Calculated properties

crystal; symmetry; functional; ⟨d⟩ from the Al site to its 4 NNs [Å]
Al2B2PAs3; Cm; r²SCAN; 2.375
Al4SeS3; Cm; rev-vdW-DF2; 2.416
Al2SeS; Cm; r2SCAN+D3(BJ); 2.432
Al7P6Sb; Cm; r²SCAN; 2.414
La4Rh4AlIn; C2/m; r²SCAN; 2.489
Hf2Al2C3; C2/m; r²SCAN; 2.068
CdAl4Se7; C2/c; r²SCAN; 2.391